DFT results

1. La3Pt4As2 [C2/m]: r2SCAN meta-GGA arsenic electric field gradient (Vzz) -11.4 ×10²¹ V/m², As-site field-gradient asymmetry parameter 0.17, As quadrupolar coupling constant CQ (absolute value) 86.0 MHz, position of the highest-frequency peak in the arsenic NQR spectrum 43.2 MHz